We ran PBEsol+D3(BJ) on rock-salt KBr and found that its hole effective mass (harmonic mean over directions) is 1.274 mₑ.

We ran DFT (r2SCAN) on ordered ZnS0.5Se0.5 (P3m1, no. 156) (under uniaxial strain of -1.5% in the [11-20] direction) and found that its hole effective mass (harmonic mean over directions) is 0.429 mₑ, its elastic strain energy is 1.412 meV/atom and its stress along the uniaxial loading direction (positive for tension) is -1.366 GPa.

When CaMgNH (I-4m2, no. 119) (lattice fixed to that of CaMgNF) is calculated with DFT-PBE, the hole effective mass (harmonic mean over directions) is 1.131 mₑ.

We ran DFT (LDA) on AlB7N8 (Pmm2, no. 25) (under 3 GPa pressure) and found that its hole effective mass (harmonic mean over directions) is 1.224 mₑ.

When ScAlO3 (C2/m, no. 12) is calculated with DFT-PBE (remark: doubtful), the hole effective mass (harmonic mean over directions) is 2.211 mₑ.

We ran DFT (r2SCAN) on CuBiCl4 (R-3m, no. 166) (remark: doubtful) and found that its hole effective mass (harmonic mean over directions) is 1.852 mₑ.

We ran DFT-PBE on a nanosheet of MoO3 (in-plane εxx = εyy = +1.5%) and found that its hole effective mass (harmonic mean over directions) is 1.292 mₑ, its elastic strain energy is 2.663 meV/atom and its average in-plane stress σ2D (+ tensile, − compressive) is 1.797 N/m.

We ran DFT-PBE on KBiZr2O6 (P4/mmm, no. 123) (remark: doubtful) and found that its hole effective mass (harmonic mean over directions) is 1.792 mₑ.

We ran DFT-PBEsol on Cs2NaAuCl6 (I4/mmm, no. 139) ((110) biaxial strain, ε = +2.4%) and found that its hole effective mass (harmonic mean over directions) is 2.437 mₑ.

When KH2PO3S (Cm, no. 8) ((010) biaxial strain, ε = +0.5%) is calculated with DFT (LDA) (remark: doubtful), the hole effective mass (harmonic mean over directions) is 7.178 mₑ.

We ran DFT-PBEsol on ordered Mg0.5Cd0.25Zn0.25O (P4/mmm, no. 123) (under 12 GPa pressure) (remark: doubtful: the gap is so narrow that the bands may be inverted) and found that its hole effective mass (harmonic mean over directions) is 0.622 mₑ.

When ordered Li3P0.5As0.5 (P-6m2, no. 187) ((10-10) biaxial strain, ε = +1.5%) is calculated with AM05, the hole effective mass (harmonic mean over directions) is 0.487 mₑ, the elastic strain energy is 2.033 meV/atom and the average in-plane normal stress (+ tensile, − compressive) is 1.316 GPa.

We ran DFT (LDA) on SnGeS2 (Pmn21) (+5.4% shear strain between [001] and [100]) and found that its hole effective mass (harmonic mean over directions) is 0.311 mₑ.

We ran LAK on ordered Ga0.8Al0.2P (R3m, no. 160) and found that its hole effective mass (harmonic mean over directions) is 0.282 mₑ.

We ran GLLB-SC on TiSi2C3 (P3m1, no. 156) (-4.5% (0001) biaxial strain, out-of-plane dimension fixed) and found that its hole effective mass (harmonic mean over directions) is 0.859 mₑ.

We ran rev-vdW-DF2 on ZnPb4SSe4 (I4mm, no. 107) (remark: doubtful: the gap is so narrow that the bands may be inverted) and found that its hole effective mass (harmonic mean over directions) is 0.281 mₑ.

We ran DFT-PBEsol on AuCuIn2O4 (C2/m, no. 12) (under uniaxial strain of -0.8% in the [100] direction) (remark: doubtful: the gap is so narrow that the bands may be inverted) and found that its hole effective mass (harmonic mean over directions) is 1.056 mₑ.

We ran DFT-PBEsol on Ba3ZrSn2O9 (P4/mmm) and found that its hole effective mass (harmonic mean over directions) is 1.798 mₑ.

We ran DFT (LDA) on Zn2SeTe (P3m1) (remark: doubtful: the gap is so narrow that the bands may be inverted) and found that its hole effective mass (harmonic mean over directions) is 0.135 mₑ.

We ran PBE+D3 on cubic BAs and found that its hole effective mass (harmonic mean over directions) is 0.234 mₑ.

When K2SnAs2 (Ibam, no. 72) is calculated with SCAN, the hole effective mass (harmonic mean over directions) is 1.395 mₑ.

We ran DFT (LDA) on t-ZrO2 (remark: doubtful) and found that its hole effective mass (harmonic mean over directions) is 1.477 mₑ.

We ran DFT-PBE on SrCaTiSnO6 (I-4, no. 82) (remark: doubtful) and found that its hole effective mass (harmonic mean over directions) is 2.196 mₑ.

We ran DFT-PBE on ordered In0.25Ga0.25Al0.5Sb (P1, no. 1) (P1 atomic arrangement with 58% mixed pairs) (remark: doubtful: the gap is so narrow that the bands may be inverted) and found that its hole effective mass (harmonic mean over directions) is 0.058 mₑ.